Calculated properties

* Cs2NiRhS4 (P2/m), 1 + 1 superlattice: r²SCAN average bond length from Rh to its 6 closest atoms 2.415 Å, average bond length from Ni to its 6 closest atoms 2.430 Å